First-principles data

- BaTiNiAs2 [I-4m2], (100) surface, 10.0 Å film: DFT-PBEsol (remark: doubtful) surface energy 1.30 J/m²
- Mg3Ga [R-3m], (10-11) surface, 10.4 Å film: DFT-PBEsol (remark: doubtful: the cells may differ in a second way, such as a distortion that only some of them made, so their differences needn't come from the stated change) surface energy 0.69 J/m²